| Compound | Space group | Theory | Remark | Result |
|---|---|---|---|---|
| MgSc2Zr | P4/mmm | LDA | - | lowest q = 0 optical phonon frequency ν_opt (minus sign if imaginary) 141.9 1/cm |
| YScCu | I4mm | PBEsol | - | cell volume per atom 21.5 A^3/atom |
| Mg4SeO3 | Pm-3m | PET-OMAD-S (machine-learned potential) | doubtful: the cell and its end members may not have kept one structure | enthalpy of mixing ΔH_mix from the Fm-3m end members MgO and MgSe 508.7 meV atom⁻¹ |
| Li2TlSbBr6 | R-3 | optB88-vdW | - | hole effective mass (harmonic mean over directions) 0.653 m_0; shear modulus (VRH average) 7.28 GPa; Hill-averaged Young's modulus 18.79 GPa; elastic constant C11 31.08 GPa; elastic constant C12 10.61 GPa |